{"formula": "O6 Sc2 Te1", "sg": "P4_2/mnm", "case": "vacancy on the oxygen sublattice (VO), site 4f at 0.29 0.29 0", "xc": "HSE06", "remark": "further charges may be stable", "transition level above valence band (+2/0) [eV]": 1.87, "transition level below conduction band (+2/0) [eV]": 2.47}
{"formula": "Ca5 P8", "sg": "C2/m", "case": "oxygen dopant on a phosphorus site (OP), site 4i at 0.28 0 0.74", "xc": "DD-RSH-CAM", "transition level above valence band (+1/-1) [eV]": 1.53, "transition level below conduction band (+1/-1) [eV]": 0.45}
{"formula": "Se2 Si1", "sg": "P2_1/c", "case": "native selenium interstitial (Se_i)", "xc": "r2SCAN+rVV10 with HSE06 band edges", "transition level above valence band (+1/0) [eV]": 0.33, "transition level below conduction band (+1/0) [eV]": 2.75, "transition level above valence band (0/-1) [eV]": 2.69, "transition level below conduction band (0/-1) [eV]": 0.40, "transition level above valence band (-1/-2) [eV]": 2.81, "transition level below conduction band (-1/-2) [eV]": 0.27}
{"formula": "N2 O3 Ti3", "sg": "Cm", "case": "native titanium interstitial (Ti_i)", "xc": "HSE06", "transition level above valence band (+4/+3) [eV]": 1.99, "transition level below conduction band (+4/+3) [eV]": 0.99, "transition level above valence band (+3/+2) [eV]": 2.48, "transition level below conduction band (+3/+2) [eV]": 0.49}